DFT results

formula & symmetry & functional & density of states within about 0.2 eV of the Fermi level [states/eV per atom] & spin polarisation near the Fermi level [%] & largest spin moment on one atom [μB] \\
\hline
hexagonal V2CrB6 & P6/mmm & rMS-RPBEl & 0.405 & 1.47 & 1.526 \\